- B5AlN4P2 [R3], +1% biaxial strain in the (0001) plane, other dimensions held: DFT-PBEsol effective mass of electrons 0.83 m0
- Sc5Sb4Se [No. 71], fixed Sc5Sb4S cell: DFT-r2SCAN calculated energy gap 0.00 eV